First-principles data

Task: estimate the AM05 result for Ba2ZnTe2F2 (space group P-4m2) (+1.12% shear deformation between [001] and [100]).
Answer: theoretical minimum direct band gap 1.495 eV

Q: What does GFN1-xTB (tight binding) give for beta-trisilicon tetranitride (space group P6_3/m) (at 9 GPa)?
A: The theoretical minimum direct band gap is 5.477 eV.
In experiments on Si3N4 (γ, spinel, Fd-3m) at ambient pressure, the band gap is 5.05 eV.